Within r²SCAN, Ag on Zr's site in monoclinic ZrO2 (P21/c) (net spin 0 μB at charge -1 and 1 μB at charge -2) (remark: this method missed its lab check) is found to have a (2−/1−) thermodynamic transition level above the valence band edge of 1.55 eV and a (2−/1−) thermodynamic transition level below the conduction band edge of 2.60 eV. Sc substituting for one Ru atom at a depth of 4.2 Å in Ru/Si-terminated RuSi(110) (CsCl structure) was studied in BEEF-vdW on rescaled rev-vdW-DF2 geometries (remark: the same calculation in rev-vdW-DF2 missed its lab check on pure metals), where its formation energy of substitutional Sc on the Ru site (referenced to the elemental solids) equals 1.36 eV. Within r²SCAN+rVV10, the reaction O-Al(NMe2)2* + NH3 → O-Al(NH2)(NMe2)* + HNMe2 (co-reactant's ligand exchange; following O-H* + Al(NMe2)3 → O-Al(NMe2)2* + HNMe2; the grafted Al is bonded to one O and one OH of the surface) on α-cristobalite SiO2(101) surface with 4.9 single silanol groups/nm² (calculated in a cell of 1.63 square nanometers) (remark: not checked against measurements) is found to have a reaction energy from separated reactants to separated products of 0.86 eV, a final-state energy with the by-product desorbed, referenced to the isolated reactants (best site found) of -0.02 eV, a relative energy of the adsorbed product state before desorption (separated reactants = 0) of -1.06 eV and a ΔE for desorption of the volatile product of 1.93 eV. An O atom (bonded to 1 Al at 1.82 Å and 2 In at 2.09 to 2.28 Å; bonded to the added Al; 3.2 Å into the amorphous In2O3 from the interface) at Al on In's site with added H (charge +3; 4.1 Å into the amorphous In2O3 from the interface) in a stack of amorphous HfO2/amorphous In2O3 heterostructure was studied in HSE06 ΔSCF (remark: atoms' shifts narrowly missed their lab check; one small model of the interface; includes a wider rearrangement of the stack), where its change in the same atom's O 1s binding energy on introducing the defect equals 1.01 eV. Within GGA-PBEsol, F diffusion along the Rh(111)/N-terminated WC-type TaN(0001) coincidence interface (16:13 coincidence cell, rotation angle 13.9°, TaN strained by 1.5% and 1.5%) (remark: the same calculation in r2SCAN missed its lab check; an idealized interface) is found to have an energy of substitutional F above the most favourable F configuration there of 0.00 eV and an energy difference between the substitutional F–vacancy pair on Rh sites and the most stable state of F there of 0.13 eV. Within HSE, a Re-for-Zn substitution (ReZn) in ZnO (charge +3, spin 1, about C3v symmetry, nucleus: O with 1 Re at 1.86 Å and 3 Zn at 2.12 to 2.23 Å, 1.86 Å from the atom with the most spin, mean of 3 alike) is found to have a ¹⁷O Fermi contact term of -2.75 MHz, a ¹⁷O anisotropic hfi parameter (A∥ − a)/2 of -8.09 MHz, a ¹⁷O CQ of 4.09 MHz, a nuclear quadrupole coupling asymmetry η of 0.60, a Voronoi spin population of the atom of 0.089 electrons and a Ns↑ − Ns↓ in the atom's PAW sphere of 0.001 electrons. a Cr adatom on Nb(110) was studied in r²SCAN+rVV10, where its shortest distance to an Nb atom at the most stable adsorption site equals 2.68 Å, its vertical distance above the outermost atom of the clean surface, at the minimum-energy site equals 2.07 Å, its Bader charge in the ground-state adsorption site equals 0.00 e and its abs(ms) of the adatom from Hirshfeld partitioning, lowest-energy adsorption site equals 4.14 μ_B. The reaction HI(g) → I(surface) + 1/2 H2(g) on W(110) + 3.5 I/nm² (adsorbed on the bare surface) (simulation cell with a 0.85 nm² cross-section parallel to the surface) was studied in RPBE//r²SCAN+rVV10 (remark: r2SCAN+rVV10 missed its lab check), where its average reaction energy from zero to this coverage equals -1.89 eV. The Sr–W complex (SrHf–WHf) in monoclinic HfO2 (P2_1/c) (charge -2, spin 1, about C1 symmetry, nucleus: Sr with 7 O at 2.27 to 2.47 Å, part of the defect, 3.34 Å from the atom with the most spin) was studied in HSE, where its ⁸⁷Sr quadrupolar coupling constant CQ equals 49.6 MHz, its nuclear quadrupole coupling asymmetry η equals 0.21, its Voronoi spin population of the atom equals 0.001 electrons and its Ns↑ − Ns↓ in the atom's PAW sphere equals 0.001 electrons. interstitial H in amorphous In-Al-Zn oxide (In:Al:Zn = 3:1:2) (154-atom sample no. 4, Fermi level at the conduction band minimum, against ½H2) was studied in r²SCAN (remark: a learned potential made the glass; not checked against measurements; includes a lasting rearrangement of the glass), where its E_form at the most stable site (OH beside 2 trapped e⁻, q = -1) equals 0.30 eV. An In atom (bonded to 6 O at 2.00 to 2.31 Å) in amorphous ternary oxide containing indium and gallium in a mole ratio of 1 to 1 (defect-free quenched configuration #8) was studied in LAK on r²SCAN geometries (remark: such values missed their lab check, which had only other elements; a learned potential made the glass), where its ¹¹⁵In NMR quadrupolar coupling parameter C_Q equals -293 MHz. An O atom (neighbours Ga at 1.86 Å (which has 3 O), Zn at 1.96 Å (4 O), Zn at 2.02 Å (5 O), Zn at 2.03 Å (5 O); 2.9 Å from the defect) at an O vacancy (charge 0; the missing O was bonded to 1 In, 1 Ga and 2 Zn; nearest metals Ga at 1.4 Å, Zn at 1.6 Å, Zn at 1.7 Å, In at 2.7 Å and Zn at 3.3 Å) in a-InGaZnO (In:Ga:Zn = 5:1:6) was studied in r²SCAN with half a core hole (remark: such values missed their lab check; a learned potential made the glass), where its shift in the O K-edge absorption threshold with respect to the same atom without the defect equals -0.73 eV and its shift of the intensity-weighted mean energy of the O K-edge absorption vs. the same atom with the defect absent equals 0.03 eV. an isolated La⁰–Re⁰ atom pair (lowest-lying state found, measured from the free-atom dissociation limit) was studied in scalar-relativistic PBE0 (remark: not checked against measurements), where its interaction energy at a separation of 0.9 Å equals 502.8 eV and its interaction energy at a separation of 1 Å equals 311.3 eV. Within optB88-vdW//rev-vdW-DF2, CH3 adsorbed on Si-terminated tetragonal MoSi2(112) precovered with 3.6 (Cp) per nm² (1.65 nm² of surface per periodic cell) (remark: the same calculation in rev-vdW-DF2 missed its lab check on clean surfaces; the search may have missed a lower arrangement of the layer) is found to have a binding energy to the surface (negative if bound) of -2.32 eV. Within RPBE on r²SCAN geometries, one impact of a neutral 15 eV Ar atom on bare Si0.5Ge0.5(100), with buckled dimers (p(2×2)) (incident along the normal, on a line that passes 0.80 Å from Ge at the top and 1.81 Å from Ge 1.5 Å below the top, slab at 0 K) (remark: not checked against measurements; one trajectory, not a mean) is found to have a permanent energy change of the relaxed substrate and any sputtered or scattered species at rest, referenced to the unbombarded substrate and free projectile of 0.46 eV. Within LAK on r²SCAN geometries, O-doped 3C-SiC (F-43m, 7.6×10²⁰ cm⁻³, 1.56% of Si sites substituted) (ordered neutral dopants, lattice constants fixed at pristine r2SCAN values, dopant site symmetry mm2, SOC neglected) (remark: not checked against measurements) is found to have a ΔE_VBM (doped minus undoped, host cores aligned) of 0.018 eV, a retained spectral weight at the valence band maximum (VBM) of 89 %, an O contribution to the valence band maximum of 3.6 %, a valence band edge spin splitting (minority minus majority) of 0.024 eV, a ΔE_CBM (doped minus undoped, host cores aligned) of 0.089 eV and a remaining spectral weight at the bottom of the conduction band of 95 %.